Relaxed structures from a DFT study of Pd on Si's site at the Lomer edge dislocation in Si (Fd-3m)

They can include metastable forms and reference structures, such as a clean host or a free molecule. Learned potentials proposed many of the starting structures, and made any amorphous part.

The defect in the dipole's cell (PdSi559), relaxed in r2SCAN:
560
Lattice="19.118 -19.3038 -1.9265 19.1181 19.3038 1.9234 0 0 15.3992" pbc="T T T"
Si 19.411 -6.064 -0.092
Si 19.199 -17.259 -0.001
Si 17.39 -15.852 -0.002
Si 21.217 -15.88 -0.001
Si 19.644 -11.774 0.005
Si 23.497 -11.786 0.015
Si 15.923 -11.669 -0.015
Si 12.149 -11.547 -0.005
Si 21.588 -10.421 0.009
Si 25.445 -10.381 -0.003
Si 10.211 -10.29 -0.002
Si 14.079 -10.283 -0.008
Si 17.833 -10.311 -0.019
Si 8.278 -6.475 -0.002
Si 12.121 -6.468 -0.003
Si 15.838 -6.293 -0.006
Si 23.358 -6.187 -0.024
Si 27.33 -6.039 -0.007
Si 31.264 -6.035 -0.004
Si 10.197 -5.24 -0.003
Si 6.492 -5.028 -0.002
Si 13.9 -5.018 -0.005
Si 21.368 -4.799 -0.028
Si 25.257 -4.753 -0.012
Si 17.51 -4.707 0.025
Si 33.329 -4.742 -0.003
Si 29.297 -4.575 -0.005
Si 9.001 -1.25 -0.001
Si 11.382 -1.241 0
Si 5.412 -0.772 -0.001
Si 1.539 -0.716 -0.001
Si 14.954 -0.735 0.006
Si 18.84 -0.69 0.002
Si 22.718 -0.654 0.001
Si 35.901 -0.671 -0.004
Si 26.662 -0.542 -0.003
Si 31.958 -0.546 -0.003
Si 19.611 -7.533 1.82
Si 18.848 -18.6 1.924
Si 17.58 -14.497 1.925
Si 21.4 -14.513 1.926
Si 23.409 -13.167 1.937
Si 19.533 -13.128 1.93
Si 15.845 -12.983 1.916
Si 10.203 -9.01 1.923
Si 14.062 -9.003 1.921
Si 17.791 -8.978 1.907
Si 21.534 -8.951 1.88
Si 25.437 -8.936 1.916
Si 29.304 -8.925 1.921
Si 8.269 -7.749 1.924
Si 12.135 -7.745 1.921
Si 15.904 -7.613 1.916
Si 23.453 -7.572 1.912
Si 27.363 -7.484 1.919
Si 10.195 -3.995 1.923
Si 6.584 -3.728 1.924
Si 13.807 -3.716 1.922
Si 21.194 -3.435 1.919
Si 25.147 -3.349 1.915
Si 33.457 -3.344 1.922
Si 29.303 -3.113 1.92
Si 8.504 -2.483 1.924
Si 11.881 -2.478 1.923
Si 4.987 -2.105 1.924
Si 15.368 -2.056 1.942
Si 19.188 -2.036 1.925
Si 23.043 -2.022 1.916
Si 35.565 -2.024 1.921
Si 27.045 -1.899 1.919
Si 31.561 -1.896 1.921
Si 7.941 1.887 1.926
Si 12.439 1.905 1.928
Si 3.94 2.01 1.925
Si 16.445 2.033 1.927
Si 20.307 2.064 1.927
Si 24.105 2.103 1.926
Si 34.52 2.094 1.921
Si 27.628 2.481 1.922
Si 31.006 2.48 1.923
Si 10.189 3.114 1.926
Si 6.047 3.331 1.927
Si 14.337 3.349 1.926
Si 18.288 3.445 1.926
Si 22.119 3.466 1.926
Si 25.705 3.724 1.925
Si 32.93 3.724 1.922
Si 29.318 3.996 1.922
Si 8.256 7.48 1.923
Si 12.128 7.486 1.924
Si 16.036 7.574 1.924
Si 19.882 7.566 1.924
Si 23.62 7.625 1.923
Si 27.393 7.749 1.922
Si 10.19 8.926 1.924
Si 14.054 8.937 1.924
Si 17.956 8.958 1.924
Si 21.728 8.985 1.923
Si 25.466 9.01 1.923
Si 23.683 12.991 1.922
Si 16.106 13.136 1.923
Si 19.975 13.107 1.923
Si 18.109 14.495 1.923
Si 21.928 14.483 1.923
Si 17.347 -3.396 1.96
Si 19.197 -17.257 3.849
Si 17.388 -15.849 3.85
Si 15.904 -11.673 3.844
Si 19.629 -11.742 3.842
Si 23.459 -11.73 3.839
Si 12.136 -11.552 3.848
Si 25.44 -10.368 3.844
Si 10.202 -10.29 3.849
Si 14.06 -10.287 3.846
Si 17.793 -10.31 3.84
Si 21.539 -10.332 3.828
Si 8.278 -6.475 3.849
Si 12.121 -6.471 3.848
Si 15.83 -6.306 3.846
Si 19.522 -6.19 3.812
Si 23.386 -6.17 3.841
Si 27.341 -6.036 3.845
Si 31.268 -6.035 3.846
Si 10.199 -5.241 3.848
Si 6.493 -5.029 3.848
Si 13.902 -5.019 3.847
Si 17.574 -4.802 3.846
Si 21.386 -4.807 3.841
Si 25.277 -4.741 3.845
Si 33.331 -4.741 3.847
Si 29.304 -4.573 3.846
Si 9.002 -1.252 3.85
Si 11.383 -1.244 3.849
Si 1.539 -0.717 3.85
Si 22.711 -0.671 3.848
Si 35.901 -0.672 3.846
Si 26.66 -0.546 3.846
Si 31.958 -0.546 3.846
Si 24.525 0.761 3.847
Si 34.094 0.763 3.846
Si 28.122 1.243 3.846
Si 30.505 1.246 3.847
Si 10.19 4.576 3.85
Si 21.932 4.822 3.85
Si 25.615 5.025 3.85
Si 33.031 5.033 3.842
Si 29.324 5.244 3.846
Si 8.229 6.034 3.85
Si 12.152 6.039 3.849
Si 16.108 6.172 3.85
Si 19.978 6.2 3.849
Si 23.687 6.313 3.849
Si 27.401 6.474 3.848
Si 31.247 6.48 3.844
Si 17.954 10.349 3.849
Si 21.725 10.32 3.848
Si 25.462 10.294 3.848
Si 14.052 10.372 3.848
Si 16.034 11.734 3.849
Si 19.879 11.74 3.848
Si 23.616 11.679 3.847
Si 12.123 11.821 3.848
Si 22.117 15.839 3.848
Si 18.289 15.865 3.848
Si 20.307 17.245 3.848
Si 21.216 -15.878 3.85
Si 5.412 -0.773 3.85
Si 14.954 -0.739 3.864
Si 18.843 -0.697 3.853
Si 7.547 0.538 3.851
Si 12.824 0.559 3.857
Si 3.604 0.659 3.85
Si 16.775 0.678 3.852
Si 20.655 0.719 3.851
Si 6.179 4.72 3.859
Si 14.214 4.747 3.85
Si 18.111 4.815 3.85
Si 18.847 -18.602 5.772
Si 17.581 -14.487 5.771
Si 21.394 -14.5 5.771
Si 19.532 -13.107 5.77
Si 23.388 -13.13 5.769
Si 15.835 -12.986 5.772
Si 10.202 -9.011 5.774
Si 14.058 -9.006 5.774
Si 17.787 -8.981 5.772
Si 21.542 -8.953 5.768
Si 25.44 -8.934 5.771
Si 29.305 -8.925 5.772
Si 8.268 -7.749 5.774
Si 12.133 -7.745 5.774
Si 15.9 -7.616 5.774
Si 19.622 -7.552 5.774
Si 23.46 -7.568 5.771
Si 27.366 -7.482 5.771
Si 10.198 -3.997 5.774
Si 6.584 -3.73 5.774
Si 13.807 -3.72 5.774
Si 17.386 -3.454 5.777
Si 21.201 -3.44 5.775
Si 25.154 -3.344 5.772
Si 33.458 -3.344 5.772
Si 29.306 -3.111 5.772
Si 8.506 -2.487 5.773
Si 11.883 -2.478 5.774
Si 4.988 -2.107 5.774
Si 15.396 -2.089 5.776
Si 19.193 -2.046 5.775
Si 23.046 -2.025 5.774
Si 35.565 -2.024 5.771
Si 27.05 -1.895 5.773
Si 31.562 -1.896 5.772
Si 7.942 1.886 5.778
Si 12.434 1.908 5.776
Si 3.939 2.011 5.776
Si 16.446 2.033 5.775
Si 20.307 2.063 5.775
Si 24.102 2.094 5.774
Si 34.518 2.096 5.772
Si 27.628 2.479 5.771
Si 31.007 2.483 5.77
Si 10.187 3.116 5.775
Si 6.048 3.329 5.781
Si 14.336 3.349 5.775
Si 18.289 3.445 5.775
Si 22.12 3.465 5.774
Si 25.703 3.718 5.773
Si 32.931 3.729 5.769
Si 29.317 3.996 5.77
Si 8.25 7.485 5.772
Si 12.125 7.488 5.773
Si 16.034 7.575 5.774
Si 19.88 7.567 5.774
Si 23.617 7.626 5.773
Si 27.388 7.749 5.772
Si 10.186 8.929 5.773
Si 14.053 8.938 5.774
Si 17.954 8.959 5.774
Si 21.726 8.986 5.773
Si 25.462 9.01 5.773
Si 23.682 12.99 5.772
Si 16.107 13.136 5.773
Si 19.975 13.107 5.773
Si 18.11 14.495 5.773
Si 21.929 14.483 5.773
Si 19.197 -17.257 7.695
Si 21.216 -15.879 7.691
Si 17.388 -15.85 7.692
Si 15.904 -11.674 7.7
Si 19.63 -11.743 7.698
Si 23.461 -11.732 7.699
Si 12.136 -11.552 7.699
Si 25.441 -10.368 7.697
Si 10.202 -10.291 7.699
Si 14.06 -10.288 7.701
Si 17.793 -10.311 7.703
Si 21.541 -10.335 7.706
Si 8.279 -6.475 7.7
Si 12.122 -6.472 7.7
Si 15.83 -6.306 7.702
Si 19.523 -6.193 7.739
Si 23.387 -6.171 7.702
Si 27.341 -6.036 7.698
Si 31.268 -6.035 7.697
Si 10.199 -5.241 7.7
Si 6.493 -5.029 7.699
Si 13.902 -5.019 7.701
Si 17.576 -4.804 7.708
Si 21.386 -4.809 7.708
Si 25.278 -4.741 7.699
Si 33.332 -4.741 7.697
Si 29.304 -4.573 7.697
Si 9.005 -1.257 7.698
Si 11.385 -1.246 7.7
Si 5.413 -0.775 7.699
Si 1.539 -0.718 7.698
Si 14.959 -0.745 7.69
Si 18.843 -0.699 7.698
Si 22.711 -0.672 7.701
Si 35.899 -0.671 7.696
Si 26.662 -0.544 7.699
Si 31.957 -0.545 7.697
Si 7.551 0.531 7.698
Si 12.828 0.556 7.695
Si 3.605 0.656 7.698
Si 16.776 0.677 7.698
Si 20.655 0.718 7.699
Si 24.524 0.761 7.702
Si 34.092 0.763 7.696
Si 28.124 1.246 7.698
Si 30.508 1.251 7.697
Si 10.187 4.578 7.698
Si 6.164 4.741 7.697
Si 14.213 4.747 7.699
Si 18.111 4.815 7.699
Si 21.931 4.822 7.698
Si 25.613 5.024 7.696
Si 33.025 5.029 7.696
Si 29.32 5.242 7.697
Si 8.225 6.039 7.698
Si 12.15 6.04 7.698
Si 16.107 6.173 7.699
Si 19.977 6.2 7.698
Si 23.685 6.313 7.697
Si 27.397 6.473 7.696
Si 31.241 6.477 7.696
Si 17.954 10.349 7.699
Si 21.725 10.32 7.698
Si 25.461 10.293 7.698
Si 14.053 10.372 7.699
Si 16.034 11.734 7.699
Si 19.879 11.74 7.698
Si 23.616 11.678 7.697
Si 12.124 11.822 7.698
Si 22.118 15.838 7.698
Si 18.289 15.864 7.698
Si 20.308 17.244 7.697
Si 18.848 -18.6 9.62
Si 17.58 -14.499 9.617
Si 21.401 -14.514 9.615
Si 23.412 -13.172 9.599
Si 19.533 -13.131 9.609
Si 15.845 -12.984 9.628
Si 10.204 -9.011 9.625
Si 14.063 -9.003 9.627
Si 17.792 -8.981 9.636
Si 25.439 -8.937 9.625
Si 29.305 -8.926 9.623
Si 8.269 -7.749 9.625
Si 12.135 -7.746 9.626
Si 15.905 -7.614 9.632
Si 23.456 -7.573 9.629
Si 27.365 -7.484 9.623
Si 10.197 -3.997 9.626
Si 6.584 -3.73 9.624
Si 13.808 -3.717 9.627
Si 17.357 -3.411 9.603
Si 21.192 -3.441 9.633
Si 25.148 -3.349 9.629
Si 33.457 -3.344 9.622
Si 29.303 -3.113 9.623
Si 8.506 -2.487 9.624
Si 11.882 -2.479 9.626
Si 4.988 -2.107 9.624
Si 15.376 -2.065 9.613
Si 19.189 -2.039 9.626
Si 23.042 -2.026 9.634
Si 35.565 -2.024 9.621
Si 27.046 -1.898 9.625
Si 31.561 -1.896 9.622
Si 7.943 1.885 9.617
Si 12.439 1.905 9.62
Si 3.94 2.011 9.619
Si 16.445 2.033 9.621
Si 20.307 2.064 9.622
Si 24.105 2.104 9.622
Si 34.519 2.096 9.619
Si 27.629 2.483 9.623
Si 31.007 2.484 9.623
Si 10.189 3.114 9.62
Si 6.049 3.328 9.612
Si 14.338 3.35 9.623
Si 18.289 3.445 9.622
Si 22.119 3.467 9.623
Si 25.705 3.725 9.621
Si 32.931 3.729 9.623
Si 29.319 3.998 9.624
Si 8.251 7.485 9.623
Si 12.125 7.487 9.624
Si 16.034 7.574 9.624
Si 19.88 7.566 9.623
Si 23.617 7.625 9.623
Si 27.387 7.748 9.622
Si 10.187 8.929 9.623
Si 14.053 8.937 9.624
Si 17.954 8.958 9.624
Si 21.726 8.985 9.623
Si 25.462 9.01 9.623
Si 23.683 12.99 9.623
Si 16.107 13.136 9.624
Si 19.975 13.106 9.623
Si 18.11 14.494 9.623
Si 21.929 14.482 9.623
Si 21.538 -8.957 9.653
Si 19.616 -7.541 9.727
Si 19.199 -17.259 11.545
Si 17.39 -15.852 11.544
Si 21.217 -15.88 11.543
Si 19.644 -11.777 11.534
Si 23.503 -11.794 11.521
Si 21.596 -10.436 11.515
Si 25.446 -10.382 11.544
Si 31.265 -6.036 11.547
Si 6.493 -5.029 11.55
Si 17.532 -4.731 11.54
Si 33.33 -4.742 11.547
Si 29.299 -4.575 11.548
Si 9.001 -1.25 11.546
Si 11.382 -1.242 11.548
Si 5.412 -0.772 11.547
Si 1.539 -0.716 11.547
Si 14.955 -0.736 11.542
Si 18.841 -0.69 11.548
Si 22.718 -0.655 11.547
Si 35.901 -0.671 11.545
Si 26.662 -0.541 11.548
Si 31.958 -0.546 11.546
Si 7.546 0.54 11.545
Si 12.826 0.559 11.546
Si 3.604 0.66 11.546
Si 16.775 0.683 11.547
Si 20.654 0.724 11.547
Si 24.53 0.772 11.546
Si 34.094 0.763 11.544
Si 28.124 1.247 11.547
Si 30.506 1.248 11.547
Si 10.192 4.574 11.546
Si 6.182 4.716 11.534
Si 14.215 4.746 11.548
Si 18.111 4.814 11.548
Si 21.931 4.822 11.548
Si 25.615 5.026 11.548
Si 29.325 5.245 11.549
Si 8.231 6.032 11.545
Si 12.153 6.039 11.548
Si 16.108 6.172 11.549
Si 19.978 6.199 11.548
Si 23.686 6.313 11.548
Si 27.4 6.475 11.549
Si 17.954 10.348 11.549
Si 21.726 10.32 11.548
Si 25.463 10.293 11.548
Si 14.053 10.371 11.549
Si 16.034 11.734 11.549
Si 19.879 11.74 11.548
Si 23.617 11.678 11.548
Si 12.124 11.821 11.549
Si 22.118 15.838 11.548
Si 18.289 15.864 11.548
Si 20.307 17.244 11.547
Si 15.923 -11.67 11.559
Si 12.149 -11.546 11.553
Si 10.211 -10.29 11.551
Si 14.08 -10.283 11.555
Si 17.833 -10.315 11.562
Si 8.279 -6.476 11.55
Si 12.123 -6.47 11.551
Si 15.838 -6.295 11.555
Si 23.365 -6.186 11.565
Si 27.333 -6.039 11.55
Si 10.198 -5.241 11.551
Si 13.902 -5.019 11.553
Si 21.373 -4.807 11.583
Si 25.261 -4.751 11.555
Si 33.031 5.033 11.55
Si 31.247 6.481 11.551
Si 19.436 -6.102 11.66
Si 18.848 -18.6 13.472
Si 17.583 -14.5 13.471
Si 21.401 -14.515 13.471
Si 23.405 -13.161 13.47
Si 19.537 -13.128 13.47
Si 15.84 -12.995 13.472
Si 21.526 -9.141 13.451
Si 10.231 -9.007 13.474
Si 14.131 -8.989 13.474
Si 17.951 -8.946 13.468
Si 25.418 -8.947 13.47
Si 29.299 -8.928 13.471
Si 8.286 -7.751 13.474
Si 12.177 -7.746 13.474
Si 16.015 -7.609 13.474
Si 23.389 -7.622 13.468
Pd 19.805 -7.521 13.508
Si 27.352 -7.492 13.471
Si 10.193 -3.992 13.473
Si 6.583 -3.727 13.473
Si 13.804 -3.712 13.474
Si 17.345 -3.393 13.474
Si 21.21 -3.398 13.475
Si 25.15 -3.341 13.472
Si 33.457 -3.344 13.471
Si 29.304 -3.111 13.471
Si 8.503 -2.48 13.472
Si 11.878 -2.474 13.474
Si 4.986 -2.104 13.473
Si 15.367 -2.054 13.473
Si 19.185 -2.027 13.474
Si 23.056 -1.999 13.473
Si 35.565 -2.024 13.47
Si 27.049 -1.895 13.472
Si 31.561 -1.896 13.471
Si 7.941 1.887 13.471
Si 12.439 1.905 13.473
Si 3.94 2.01 13.471
Si 16.445 2.033 13.474
Si 20.306 2.065 13.474
Si 24.105 2.103 13.473
Si 34.52 2.094 13.47
Si 27.628 2.482 13.472
Si 31.006 2.481 13.472
Si 10.189 3.114 13.472
Si 6.047 3.331 13.469
Si 14.338 3.35 13.474
Si 18.288 3.445 13.474
Si 22.119 3.467 13.474
Si 25.705 3.724 13.473
Si 32.93 3.724 13.471
Si 29.318 3.996 13.472
Si 8.258 7.479 13.472
Si 12.129 7.486 13.473
Si 16.036 7.573 13.474
Si 19.881 7.566 13.474
Si 23.62 7.625 13.473
Si 27.393 7.75 13.474
Si 10.191 8.926 13.473
Si 14.055 8.936 13.473
Si 17.956 8.958 13.474
Si 21.728 8.984 13.473
Si 25.466 9.01 13.474
Si 23.683 12.99 13.473
Si 16.106 13.136 13.473
Si 19.975 13.107 13.473
Si 18.109 14.494 13.473
Si 21.929 14.483 13.473
Si 7.546 0.54 15.398
Si 12.825 0.56 15.401
Si 3.604 0.66 15.398
Si 16.775 0.683 15.401
Si 20.654 0.724 15.4
Si 24.53 0.773 15.4
Si 34.094 0.762 15.395
Si 28.124 1.246 15.396
Si 30.507 1.248 15.397
Si 10.191 4.574 15.398
Si 6.176 4.722 15.397
Si 14.215 4.746 15.399
Si 18.111 4.814 15.4
Si 21.931 4.821 15.399
Si 25.614 5.025 15.398
Si 33.026 5.025 15.396
Si 29.323 5.243 15.397
Si 8.23 6.032 15.398
Si 12.153 6.038 15.399
Si 16.108 6.172 15.399
Si 19.978 6.199 15.399
Si 23.686 6.312 15.398
Si 27.4 6.473 15.398
Si 31.246 6.476 15.397
Si 17.956 10.348 15.399
Si 21.73 10.32 15.398
Si 25.474 10.294 15.398
Si 14.052 10.371 15.398
Si 16.034 11.734 15.398
Si 19.882 11.74 15.398
Si 23.624 11.677 15.397
Si 12.121 11.82 15.398
Si 22.117 15.839 15.397
Si 18.289 15.865 15.397
Si 20.307 17.245 15.396
